Crystal	Symmetry	System	Method	Remark	Result
SiH₃Cl* → SiH₃* + Cl* on a RuSi(110) slab (CsCl type, Ru/Si-terminated) with a preadsorbed Cl coverage of 7.2 nm⁻²	-	simulation cell of 0.97 nm² in the surface plane	rev-vdW-DF2	the saddle has no imaginary mode on a rigid slab; the surface itself rearranges; the layer rearranges into a higher form than its reference, and a lower one may exist	Si–Cl distance in the transition state, breaking bond 2.62 Å; q_ads(TS), net Bader charge -0.08 e; zero-point vibrational energy correction to the forward reaction barrier -0.04 eV
amorphous InGaZnO4 (cooled at 3 K/ps)	-	O atom (bonded to 2 Ga and 1 Zn; 3.11 Å from the defect) at an O vacancy holding one H (charge -1; as H on metal; the missing O was bonded to 1 In, 1 Ga and 1 Zn; nearest metals Ga at 1.6 Å, In at 1.9 Å, Zn at 1.9 Å, Ga at 3.2 Å and In at 3.5 Å)	LAK on r2SCAN geometries	such values missed their lab check; a learned potential made the glass; metals trap two of the electrons, and in HSE06 such forms are almost never as stable as charge +1; includes a lasting rearrangement of the glass; the sign means little, as η is near 1	nuclear quadrupole coupling constant C_Q of ¹⁷O -4.70 MHz
SiF₂I₂(ads) → SiFI₂(ads) + F(ads) on CoSi₂(110) with mixed Co/Si termination	-	-	rev-vdW-DF2	this method missed its lab check; the path may rise further; only an estimate, as no saddle converged	activation energy (E_a) relative to the adsorbed reactant state 0.05 eV; transition-state energy referenced to the vapour-phase reactant -0.77 eV
AlN(10-10) with 1 ML OH atop surface Al and 1 ML H atop surface N (one per site)	-	band of the antisymmetric Si-C stretch of CH3 bonded to Si (mixed with the rock of CH3 bonded to Si; 2 modes per cell) at the reacting site after the step O-H* + SiMe3(NMe2) → O-SiMe3* + HNMe2, lateral cell size 0.9 nm²	r2SCAN+rVV10	the product may have lower forms	harmonic freq. (intensity-weighted avg.) 676 cm^-1; ω_harm (D in place of H) 547 cm^-1
cubic Y2O3	Ia-3	Al on Y's site next to a vacancy of O, in its lowest form at each charge	r2SCAN	not checked against measurements	relaxation volume ΔV_rel of the 0 charge state -8.2 Å³; min. slope of formation energy vs. (001) biaxial tensile strain across orientational variants of the defect, charge 0 38 meV/%; biaxial strain coefficient of the defect formation energy ((001) plane, tensile positive), highest value over all orientations, charge state 0 95 meV/%; lowest slope of formation energy vs. tensile strain among defect orientations, uniaxial stress along [110], charge 0 10 meV/%; dE_f/dε for uniaxial stress ∥ [110] (ε > 0 in tension, q = 0, max. over orientations) 57 meV/%
interstitial H in amorphous In2O3 (in cells of 150 atoms)	-	-	DD-PBE0	a learned potential made the glass; leaves out levels buried in the valence band	SD over sites of the filled KS level of H, q = -1 0.19 eV
ordered Hf₀.₅Zr₀.₅O₂	Pc	Cr_Hf, polar orthorhombic phase, Hf and Zr in alternate (001) planes, charge +1, spin 1/2, about C1 symmetry, nucleus: Zr with 7 O at 2.03 to 2.30 Å, 3.33 Å from the atom with the most spin	r2SCAN on HSE06 geometries	hardly checked against measurements for such a metal; may be spin-contaminated; the isotropic part is numerically unsure by about 3 MHz; the isotropic part lacks core polarization; in a test radical the isotropic part was over 25% off the all-electron value	isotropic hyperfine parameter a for zirconium-91 -12.8 MHz
a-In–Ga–Zn–O with cation ratio In:Ga:Zn = 1:4:1	-	O atom (neighbours Ga at 1.87 Å (which has 4 O), Ga at 1.87 Å (4 O), Ga at 1.88 Å (5 O); 3.82 Å from the defect) at an O vacancy holding one H (charge +1; as H on metal; the missing O was bonded to 1 In and 2 Ga; nearest metals Ga at 2.0 Å, In at 2.1 Å, Ga at 2.2 Å, Ga at 3.1 Å and In at 3.6 Å)	r2SCAN ΔSCF	not checked against measurements; a learned potential made the glass; without the cell's charged background, about 0.2 eV higher per unit of positive charge	O 1s core-level binding energy shift relative to the O average in the defect-free film 0.47 eV
layered hexagonal (held flat) ZnO with Cd on 8.33% of the cation sites	-	clamped to the wurtzite phase's (0001) plane at -3% biaxial strain, one quasi-random Zn44Cd4O48 cell	r2SCAN	not checked against measurements	a 3.169 Å; lattice parameter c 5.723 Å
P-doped silica glass (PSG, atomic P/Si = 1/8, Si₃₂P₄O₇₄ supercell)	-	reaction Si-O + H2S → Si-SH + H-O of one molecule with one Si-O bond, activated complex for one scissile bond (1.63 Å, chosen for a low TS), attacked Si center bound to 4 O, leaving-group O to 2 Si at 127° to the scissile bond	r2SCAN+rVV10	the glass is a bond-switching model	wavenumber of the imaginary mode with the remaining glass immobilised 729 cm^-1; Si–O distance (attacked atom to leaving atom) 1.82 Å; interatomic distance from the attacked Si center to the S of the reacting molecule 2.43 Å; separation between the incoming molecule's S and the transferred H 1.59 Å; O(leaving)–H(transferred) distance 1.23 Å
wurtzite GaN	P63mc	In on Ga's site next to Mn on Ga's site, charge 0, spin 2, about Cs symmetry, nucleus: Ga with 4 N at 1.93 to 1.96 Å, 3.23 Å from the atom with the most spin, mean of 2 alike	r2SCAN on HSE06 geometries	the isotropic part lacks core polarization; in a test radical the isotropic part was over 25% off the all-electron value	isotropic hyperfine parameter a(⁶⁹Ga) 22.1 MHz; dipolar hyperfine coupling T(⁶⁹Ga) (A∥ = A_iso + 2T) 1.47 MHz
the reaction Al(N(CH3)2)3Cl* → Al(N(CH3)2)2Cl* + N(CH3)2* on Al/Ru-terminated RuAl(110)	-	-	r2SCAN+rVV10//rev-vdW-DF2	this method puts whole depositions too far uphill; the slab's lower magnetic state isn't used	ΔE_rxn (species adsorbed separately) -0.47 eV
a-In–Ga–Zn–O with cation ratio In:Ga:Zn = 3:2:1	-	O atom (bonded to 1 In, 1 Ga and 1 Zn; 3.81 Å from the defect) at interstitial H (charge -1; as a hydroxyl; nearest metals In at 2.4 Å, Zn at 2.4 Å, In at 2.5 Å, Ga at 2.6 Å and In at 3.1 Å)	LAK on r2SCAN geometries	such values missed their lab check; a learned potential made the glass; metals trap two of the electrons, and in HSE06 such forms are almost never as stable as charge +1	nuclear quadrupole coupling constant C_Q of ¹⁷O 4.89 MHz
NiSi₂ (nickel disilicide)	Fm-3m	vacancy-assisted Al migration, on the Si sublattice, in a pair with one Si vacancy	r2SCAN	-	Bader atomic charge of aluminum in the transition-state configuration 2.14 e; Al magnetic moment at the saddle point 0 μ_B; saddle-point relaxation volume -5.8 Å³; shortest Al–Ni separation in the transition-state geometry 2.38 Å; shortest Al–Si separation in the transition-state geometry 2.65 Å
one V atom on substrate-free monolayer 1H-MoSe₂ with a Mo-centred vacancy complex that includes all six Se neighbours, three from each face	-	-	rev-vdW-DF2 on r2SCAN+rVV10 geometries	not checked against measurements; the top is a crossing of two electronic states; the empty opening is metastable; leaving the opening costs more	through-plane migration barrier across the sheet from the deepest site 1.08 eV
InP (indium(III) phosphide)	F-43m	ordered alloy with Al substituting for 1 of 8 In atoms, charge-neutral In₇AlP₈ cell with F-43m symmetry, sheared on the (111) plane in the [11-2] direction, remaining stresses relaxed to zero	r2SCAN	-	relative volume change at 42% shear strain -6.2 %; relative volume change at 45.5% shear strain -7.4 %